Simulation summary

When SnInAg [F-43m] is calculated with PBEsol, the electronic DOS in a window of about ±0.2 eV centered on the Fermi energy is 0.393 states/eV per atom, the mean carrier speed at the Fermi energy is 11.72 10⁵ m/s, the isotropic shear modulus μ (Hill approximation) is 13.82 GPa, the VRH-averaged elastic modulus E is 38.70 GPa, the single-crystal elastic constant C11 is 81.13 GPa and the single-crystal elastic constant C12 is 55.83 GPa. We ran PBEsol+DMFT on the (100) surface of Ni5O8 [C2/m] (slab thickness = 13.5 Å) (remark: not the ground state) and found that its max. long-lived d moment (PM state) is 1.836 Bohr magnetons and its largest instantaneous d-shell moment m_inst is 1.919 Bohr magnetons. When neutral antisite silver on the yttrium sublattice (Ag_Y) (site 2 of 2) in Ga12AgY3 [P4/mmm] (calculated in a cell of 32 atoms) is calculated with r2SCAN, the electronic DOS in a window of about ±0.4 eV centered on the Fermi energy is 0.346 states/eV per atom. We ran OFR2 on GaZr2Hf2Si [C2] and found that its ΔEf is -0.62 eV/atom. When a two-dimensional structure of ordered SnS1.5Se0.5 [Cm] (number of layers: 1) is calculated with HSE06@PBE, the calculated minimum direct band gap is 1.950 eV. We ran optB88-vdW on the (101) surface of HfCuP2 [P4/nmm] (slab thickness = 9.9 Å) and found that its calculated band gap is 0.00 eV. When the (110) surface of Sc2SbTe [P4/mmm] (11.6 Å film) is calculated with PBEsol, the surface energy per unit area is 0.49 J/m2. When the (100) surface of Co2YGe2 [P4/nmm] (slab thickness = 6.0 Å) is calculated with HSE06, the calculated band gap is 0.00 eV. We ran HSEsol on the (100) surface of BaLi2SiTe4 [I-42m] (slab thickness = 3.7 Å) and found that its calculated minimum direct band gap is 2.379 eV. When neutral antisite aluminum on the antimony sublattice (Al_Sb) (site 3 of 3) in Al5InAs3Sb3 [P3m1] (36-atom supercell, elemental reference states) is calculated with PBEsol, the E_form is 2.33 eV. When the (10-10) surface of MgSr5 [R32] (slab thickness = 8.1 Å) is calculated with PET-OMAD-S (machine-learned potential), the surface energy per unit area is 0.28 J/m2. We ran MACE-MPA-0 (machine-learned potential) on neutral antisite sulfur on the tellurium sublattice (S_Te) in ordered In0.75Ga0.25Te0.25S0.75 [Pm] (32-atom supercell, elemental reference states) (remark: doubtful: it relaxed to a cell whose proportions differ from the given one's by over 8%) and found that its E_form is -0.57 eV. When Hf3SSeTe4 [P3m1] is calculated with r²SCAN+D3(BJ), the lattice constant a is 3.875 Å and the lattice constant c is 19.68 Å. We ran r²SCAN+D3(BJ) on a sheet of TaMoS3Se [Cm] (3 layers) and found that its cleavage energy is 0.50 J/m2. When a neutral vacancy on the oxygen sublattice (V_O) (next to 3 Li and 3 Ta) in TaLi3O4 [I-43m] (32-atom supercell, elemental reference states) is calculated with LAK (remark: doubtful: it includes the strain energy of another functional's geometry), the E_form is 6.29 eV. When a neutral O interstitial in CdZn5SeTe5 [P3m1] (48-atom cell, from the pure elements) is calculated with HSE06 (remark: doubtful: it includes the strain energy of another functional's geometry), the E_form is -0.13 eV. When alpha-Ge3N4 is calculated with HISS, the calculated largest gap near EF is 5.076 eV and the calculated HOMO-LUMO energy gap ΔEHL is 5.076 eV. We ran HSE06 on the (010) surface of YHOSe [P2_1/m] (slab thickness = 13.8 Å) and found that its surface energy per unit area is 0.64 J/m2. When neutral antisite vanadium on the chromium sublattice (site 3 of 3) in Cr5V3 [Cmmm] (V-rich environment, 32 atoms per supercell) is calculated with PBEsol, the E_form is 0.00 eV. When the (110) surface of PdNbTi2 [P4/mmm] (slab thickness = 6.7 Å) is calculated with r2SCAN, the WF is 4.14 eV. When a sheet of In2GaTeSe2 [Cm] (2 layers) is calculated with HSE06+D3, the calculated band gap is 1.71 eV. When In3CuPd2 [P4/mmm] is calculated with HSE06, the volume per atom is 17.4 Å³/atom. We ran HSE06 on the (11-20) surface of CdHg2ZnS4 [P3m1] (4.0 Å film) and found that its conduction band minimum below the vacuum level is 3.62 eV. We ran r²SCAN+D4 on substitutional arsenic on the selenium site (As_Se) (next to 4 Zn) in Zn2MgSSe2 [Imm2] (1/10 substitution) (remark: doubtful: it includes the strain energy of another functional's geometry) and found that its energy of substitution is 2.41 eV. We ran r2SCAN on Al2AgTe4 [P-42m] and found that its lattice constant a is 5.769 Å and its lattice constant c is 6.719 Å. When MnCoCa3O6 [R-3c] is calculated with r2SCAN, the maximum site-projected spin moment is 2.641 Bohr magnetons. We ran HISS on substitutional hydrogen on the fluorine site (H_F) in a sheet of ZrP2O6F2 (1/6 substitution) (remark: doubtful) and found that its ionization potential (IP) is 9.42 eV. We ran PBEsol+DMFT on neutral krypton at an interstitial site (Kr_i) in PdCsO6I [P312] (calculated in a cell of 27 atoms) and found that its max. long-lived d moment (PM state) is 0.029 Bohr magnetons and its largest instantaneous d-shell moment m_inst is 1.112 Bohr magnetons. When the (110) surface of CoSc [Pm-3m] (slab thickness = 6.5 Å) is calculated with PET-OMat-S+D3(BJ) (machine-learned potential), the surface energy per unit area is 2.18 J/m2. When the (100) surface of CaPd2PAs [I4mm] (4.2 Å film) is calculated with r²SCAN+D3(BJ), the surface energy per unit area is 1.18 J/m2. When the (11-20) surface of InAuPd [R-3m] (slab thickness = 8.8 Å) is calculated with HSEsol+SOC (remark: doubtful: it includes the strain energy of another functional's geometry), the surface energy per unit area is 0.91 J/m2. We ran r2SCAN on NiHf3Si3 [C2/m] and found that its electronic DOS in a window of about ±0.4 eV centered on the Fermi energy is 0.410 states/eV per atom.